Calculated properties

- titanium rhenium germanide TiReGe [P-62m], uniaxial strain ∥ [11-20]: +2%: PBE atomic volume 15.4 Å3/atom
- Al1 In2 P2 Sb1 [I-4m2], -0.75% isotropic strain within the (001) plane: r2SCAN atomic volume 26.3 Å3/atom